The H_O defect in hexagonal La2O3 (Wyckoff 1a site, coordinated by 6 La and 6 O, mean neighbour distance 2.94 Å) was studied in HSE06, where its nearest-neighbor H-La distance (charge state +1) equals 2.82 Å, its displacement of H from the lattice site in charge state +1 equals 0.00 Å, its nearest-neighbor H-La distance (charge state 0) equals 2.81 Å and its displacement of H from the lattice site in charge state 0 equals 0.00 Å.